Computed values

Ti2AlN [P63/mmc] by r²SCAN → Poisson coefficient ν in the isotropic approximation 0.193, elastic constant C11 340 GPa, elastic constant C12 72.9 GPa, elastic constant C13 94.1 GPa; vs lab value: Poisson's ratio = 0.18 (MAX phase, hexagonal)
hausmannite (manganomanganic oxide) by r²SCAN → Poisson coefficient ν in the isotropic approximation 0.348, elastic constant C11 270 GPa, elastic constant C12 90.4 GPa, elastic constant C13 106 GPa, elastic constant C33 165 GPa, elastic constant C44 50.6 GPa
B1 yttrium monoantimonide by r²SCAN → Poisson coefficient ν in the isotropic approximation 0.240, elastic constant C12 19.9 GPa, elastic constant C13 19.9 GPa
ThMn12-type titanium dodecaberyllide by r²SCAN → Poisson coefficient ν in the isotropic approximation 0.0941, elastic constant C11 371 GPa, elastic constant C12 -4.0 GPa, elastic constant C13 31.0 GPa, elastic constant C33 307 GPa, elastic constant C44 137 GPa; vs lab value: Poisson's ratio = 0.099 (D2b)